non-crystalline SiO<sub>2</sub> bearing 4.1 fluorine atoms per nm², etch step (*O)SiF3 + NF3(g) → *ONF2 + SiF4(g) (NF3 breaking the last Si-O back bond; once the site has reacted with 2 HF), Si site, reactant r(Si-F) = 1.56, 1.57, 1.57 Å and r(Si-O) = 1.60 Å, rupture of the 1.60 Å bond, A<sub>cell</sub> = 1.45 nm² by r2SCAN+rVV10 (remark: one patch of a glass that a learned potential made; one site of one small amorphous model; the surface is metastable, as it has a lower form) => d(O–N) of the new bond in the product 1.35 Å